Computed values

DD-RSH-CAM run on MgZnO2 (Pmc21), Ta on Mg's site, an ordered alloy (remark: this charge state isn't settled) finished: distance from the Ta atom to its nearest neighbour, O (charge +3) = 1.85 Å, displacement of the Ta atom from the lattice site (charge +3) = 0.06 Å, distance from the Ta atom to its nearest neighbour, O (charge +2) = 1.92 Å, displacement of the Ta atom from the lattice site (charge +2) = 0.14 Å
DFT-HSE06 run on HfZrO4 (HZO) (P2_1), Ta_Zr center, alloy with an ordered atomic arrangement finished: distance from the Ta atom to its nearest neighbour, O (charge -3) = 2.02 Å, displacement of the Ta atom from the lattice site (charge -3) = 0.78 Å